ZrTiPd [P4/mmm] | rev-vdW-DF2 (remark: doubtful: it includes the strain energy of another functional's geometry) | ΔE$_f$: -0.46 eV/atom
ZrFe$_5$Ga$_7$ [Cm, monoclinic], neutral Zr antisite on the Fe site (next to 4 Fe and 6 Ga), 26-atom supercell, elemental reference states | HSE06 (remark: doubtful: it includes the strain energy of another functional's geometry) | ΔE$_f$: 1.25 eV
YAu2Ga2 [P4/nmm], (100) surface, 4.3 Å film | HSE06 | calculated VBM–CBM gap: 0.00 eV
TiIr$_4$Zn$_2$Ga [P4/mmm, tetragonal], Nb at the Ti position, sublattice concentration 1/4 | SOGGA | density of states N(E) averaged over approximately E$_F$ ± 0.4 eV: 0.183 states/eV per atom